Calculated properties

According to r2SCAN, Sr3Zn2Al4 (P-6m2, No. 187) has an ω_p of 3.51 eV, a √⟨v_F²⟩ of 5.05 ×10⁵ m/s, a resistivity–mean free path product (ρλ) of 22.5 ×10⁻¹⁶ Ω m², a minimum plasma energy ħω_p of 3.26 eV, a maximum plasma frequency of 3.95 eV and a product of resistivity and electron mean free path along the most favourable axis of 18.1 ×10⁻¹⁶ Ω m².

At the r2SCAN level, Ni3AgSb8 (R-3) shows an ω_p of 3.14 eV, a √⟨v_F²⟩ of 4.96 ×10⁵ m/s, a resistivity–mean free path product (ρλ) of 25.8 ×10⁻¹⁶ Ω m², a minimum plasma energy ħω_p of 3.12 eV, a maximum plasma frequency of 3.19 eV and a product of resistivity and electron mean free path along the most favourable axis of 24.9 ×10⁻¹⁶ Ω m².

At the r2SCAN level, Sc4C (P-3m1) shows an ω_p of 2.20 eV, a √⟨v_F²⟩ of 2.55 ×10⁵ m/s, a resistivity–mean free path product (ρλ) of 27.6 ×10⁻¹⁶ Ω m², a minimum plasma energy ħω_p of 0.56 eV, a maximum plasma frequency of 2.67 eV and a product of resistivity and electron mean free path along the most favourable axis of 19.0 ×10⁻¹⁶ Ω m².

According to r2SCAN, CaPd3Al5 (Cmcm, No. 63) has an ω_p of 4.37 eV, a √⟨v_F²⟩ of 6.38 ×10⁵ m/s, a resistivity–mean free path product (ρλ) of 17.6 ×10⁻¹⁶ Ω m², a minimum plasma energy ħω_p of 2.91 eV, a maximum plasma frequency of 5.46 eV and a product of resistivity and electron mean free path along the most favourable axis of 12.3 ×10⁻¹⁶ Ω m².

At the r2SCAN level, MnRhCuZn (I-4m2, No. 119) shows an ω_p of 3.38 eV, a √⟨v_F²⟩ of 5.72 ×10⁵ m/s, a resistivity–mean free path product (ρλ) of 25.1 ×10⁻¹⁶ Ω m², a minimum plasma energy ħω_p of 3.22 eV, a maximum plasma frequency of 3.46 eV and a product of resistivity and electron mean free path along the most favourable axis of 24.2 ×10⁻¹⁶ Ω m².

According to r2SCAN, La2PtAu (Amm2, No. 38) has an ω_p of 4.66 eV, a √⟨v_F²⟩ of 5.24 ×10⁵ m/s, a resistivity–mean free path product (ρλ) of 12.4 ×10⁻¹⁶ Ω m², a minimum plasma energy ħω_p of 4.33 eV, a maximum plasma frequency of 5.12 eV and a product of resistivity and electron mean free path along the most favourable axis of 10.6 ×10⁻¹⁶ Ω m².

At the r2SCAN level, CaAu2Ga (R-3m, No. 166) shows an ω_p of 6.83 eV, a √⟨v_F²⟩ of 10.1 ×10⁵ m/s, a resistivity–mean free path product (ρλ) of 11.1 ×10⁻¹⁶ Ω m², a minimum plasma energy ħω_p of 4.51 eV, a maximum plasma frequency of 7.73 eV and a product of resistivity and electron mean free path along the most favourable axis of 9.08 ×10⁻¹⁶ Ω m².

At the r2SCAN level, KEu2F8 (C2/m, No. 12) shows an ω_p of 0.46 eV, a √⟨v_F²⟩ of 0.34 ×10⁵ m/s, a resistivity–mean free path product (ρλ) of 87.2 ×10⁻¹⁶ Ω m², a minimum plasma energy ħω_p of 0.21 eV, a maximum plasma frequency of 0.69 eV and a product of resistivity and electron mean free path along the most favourable axis of 40.7 ×10⁻¹⁶ Ω m².

At the r2SCAN level, Nb4CoNi (P4/mcc, No. 124) shows an ω_p of 3.30 eV, a √⟨v_F²⟩ of 2.52 ×10⁵ m/s, a resistivity–mean free path product (ρλ) of 12.5 ×10⁻¹⁶ Ω m², a minimum plasma energy ħω_p of 3.23 eV, a maximum plasma frequency of 3.45 eV and a product of resistivity and electron mean free path along the most favourable axis of 11.7 ×10⁻¹⁶ Ω m².

At the r2SCAN level, V6Mo5Ge (Immm, No. 71) shows an ω_p of 3.72 eV, a √⟨v_F²⟩ of 3.54 ×10⁵ m/s, a resistivity–mean free path product (ρλ) of 13.7 ×10⁻¹⁶ Ω m², a minimum plasma energy ħω_p of 3.45 eV, a maximum plasma frequency of 4.03 eV and a product of resistivity and electron mean free path along the most favourable axis of 11.3 ×10⁻¹⁶ Ω m².

According to r2SCAN, Mg14GaSn (Amm2, No. 38) has an ω_p of 5.49 eV, a √⟨v_F²⟩ of 8.38 ×10⁵ m/s, a resistivity–mean free path product (ρλ) of 14.4 ×10⁻¹⁶ Ω m², a minimum plasma energy ħω_p of 5.06 eV, a maximum plasma frequency of 5.70 eV and a product of resistivity and electron mean free path along the most favourable axis of 13.6 ×10⁻¹⁶ Ω m².

According to r2SCAN, Tm3Co2Ge4 (C2/m, No. 12) has an ω_p of 2.25 eV, a √⟨v_F²⟩ of 2.77 ×10⁵ m/s, a resistivity–mean free path product (ρλ) of 29.9 ×10⁻¹⁶ Ω m², a minimum plasma energy ħω_p of 1.76 eV, a maximum plasma frequency of 2.58 eV and a product of resistivity and electron mean free path along the most favourable axis of 24.1 ×10⁻¹⁶ Ω m².

According to r2SCAN, Pt3Au5 (P2/m, No. 10) has an ω_p of 6.72 eV, a √⟨v_F²⟩ of 8.60 ×10⁵ m/s, a resistivity–mean free path product (ρλ) of 9.70 ×10⁻¹⁶ Ω m², a minimum plasma energy ħω_p of 6.36 eV, a maximum plasma frequency of 7.11 eV and a product of resistivity and electron mean free path along the most favourable axis of 8.09 ×10⁻¹⁶ Ω m².

At the r2SCAN level, Hf2FeCo (P4/mmm) shows an ω_p of 4.77 eV, a √⟨v_F²⟩ of 5.73 ×10⁵ m/s, a resistivity–mean free path product (ρλ) of 12.6 ×10⁻¹⁶ Ω m², a minimum plasma energy ħω_p of 4.64 eV, a maximum plasma frequency of 4.84 eV and a product of resistivity and electron mean free path along the most favourable axis of 12.0 ×10⁻¹⁶ Ω m².

According to r2SCAN+rVV10, BaPtAuBiSb (P21/m, No. 11) has an ω_p of 3.97 eV, a √⟨v_F²⟩ of 6.91 ×10⁵ m/s, a resistivity–mean free path product (ρλ) of 22.8 ×10⁻¹⁶ Ω m², a minimum plasma energy ħω_p of 3.05 eV, a maximum plasma frequency of 4.37 eV and a product of resistivity and electron mean free path along the most favourable axis of 19.1 ×10⁻¹⁶ Ω m².

At the r2SCAN level, Y9Mg5Ni4 (P4/mmm, No. 123) shows an ω_p of 2.40 eV, a √⟨v_F²⟩ of 2.69 ×10⁵ m/s, a resistivity–mean free path product (ρλ) of 26.1 ×10⁻¹⁶ Ω m², a minimum plasma energy ħω_p of 2.06 eV, a maximum plasma frequency of 2.96 eV and a product of resistivity and electron mean free path along the most favourable axis of 18.1 ×10⁻¹⁶ Ω m².

At the r2SCAN level, Ag3Ga4 (C2/m, No. 12) shows an ω_p of 6.03 eV, a √⟨v_F²⟩ of 9.23 ×10⁵ m/s, a resistivity–mean free path product (ρλ) of 13.3 ×10⁻¹⁶ Ω m², a minimum plasma energy ħω_p of 5.65 eV, a maximum plasma frequency of 6.42 eV and a product of resistivity and electron mean free path along the most favourable axis of 12.2 ×10⁻¹⁶ Ω m².

At the r2SCAN level, Sr4Pd5As5 (Cmcm, No. 63) shows an ω_p of 3.04 eV, a √⟨v_F²⟩ of 4.68 ×10⁵ m/s, a resistivity–mean free path product (ρλ) of 28.0 ×10⁻¹⁶ Ω m², a minimum plasma energy ħω_p of 2.32 eV, a maximum plasma frequency of 4.09 eV and a product of resistivity and electron mean free path along the most favourable axis of 16.4 ×10⁻¹⁶ Ω m².

According to r2SCAN, CaPd5Sn (P4/mmm) has an ω_p of 4.61 eV, a √⟨v_F²⟩ of 7.19 ×10⁵ m/s, a resistivity–mean free path product (ρλ) of 17.3 ×10⁻¹⁶ Ω m², a minimum plasma energy ħω_p of 4.47 eV, a maximum plasma frequency of 4.87 eV and a product of resistivity and electron mean free path along the most favourable axis of 15.3 ×10⁻¹⁶ Ω m².

According to r2SCAN, NiCoPd2Te6 (R3, No. 146) has an ω_p of 2.90 eV, a √⟨v_F²⟩ of 3.67 ×10⁵ m/s, a resistivity–mean free path product (ρλ) of 23.9 ×10⁻¹⁶ Ω m², a minimum plasma energy ħω_p of 2.86 eV, a maximum plasma frequency of 3.00 eV and a product of resistivity and electron mean free path along the most favourable axis of 23.2 ×10⁻¹⁶ Ω m².

According to r2SCAN, Ba2MgPd4Sb3 (P-4m2, No. 115) has an ω_p of 3.68 eV, a √⟨v_F²⟩ of 5.06 ×10⁵ m/s, a resistivity–mean free path product (ρλ) of 20.4 ×10⁻¹⁶ Ω m², a minimum plasma energy ħω_p of 2.22 eV, a maximum plasma frequency of 4.22 eV and a product of resistivity and electron mean free path along the most favourable axis of 15.6 ×10⁻¹⁶ Ω m².

At the r2SCAN level, Ba5InGa5 (P-6m2, No. 187) shows an ω_p of 2.04 eV, a √⟨v_F²⟩ of 3.40 ×10⁵ m/s, a resistivity–mean free path product (ρλ) of 45.0 ×10⁻¹⁶ Ω m², a minimum plasma energy ħω_p of 2.04 eV, a maximum plasma frequency of 2.05 eV and a product of resistivity and electron mean free path along the most favourable axis of 41.6 ×10⁻¹⁶ Ω m².

According to r2SCAN, PdAl3 (Pnma, No. 62) has an ω_p of 5.50 eV, a √⟨v_F²⟩ of 8.78 ×10⁵ m/s, a resistivity–mean free path product (ρλ) of 15.5 ×10⁻¹⁶ Ω m², a minimum plasma energy ħω_p of 5.05 eV, a maximum plasma frequency of 5.84 eV and a product of resistivity and electron mean free path along the most favourable axis of 13.6 ×10⁻¹⁶ Ω m².

According to r2SCAN, ScHf2Rh3 (P4/mmm, No. 123) has an ω_p of 5.86 eV, a √⟨v_F²⟩ of 5.36 ×10⁵ m/s, a resistivity–mean free path product (ρλ) of 8.17 ×10⁻¹⁶ Ω m², a minimum plasma energy ħω_p of 5.58 eV, a maximum plasma frequency of 6.36 eV and a product of resistivity and electron mean free path along the most favourable axis of 7.79 ×10⁻¹⁶ Ω m².